Computed values

## rhombohedral lanthanum aluminate, H interstitial defect complexed with a Sr-for-La substitution (H_i–Sr_La), charge 0, atom: Sr with 1 H at 2.27 Å, 12 O at 2.53 to 2.97 Å and 1 Al at 3.13 Å, part of the defect
r2SCAN results
net Bader charge on Sr in the ground state: 1.59 e

## one Sr atom on free-standing monolayer h-BN with a Stone-Wales defect, where it lands from above
r2SCAN+rVV10 results
remark: the atom heals the defect
net atomic charge of Sr from Bader analysis: 1.52 e
Hirshfeld magnetic moment of Sr: 0.00 μ_B
total magnetic moment: 0.0 μ_B
nearest-neighbor Sr–N distance: 2.25 Å
nearest-neighbor Sr–B distance: 2.60 Å

## HfZrO4 (HZO) [Pc], Sr-for-Hf substitution complexed with a F-for-O substitution (Sr_Hf–F_O), polar orthorhombic phase, Hf and Zr in alternate (001) planes, charge -1, on the O site with 2 Hf at 2.04 to 2.13 Å and 1 Zr at 2.17 Å, atom: Sr with 1 F at 2.26 Å and 7 O at 2.31 to 3.08 Å, part of the defect
r2SCAN results
net Bader charge on Sr in the ground state: 1.60 e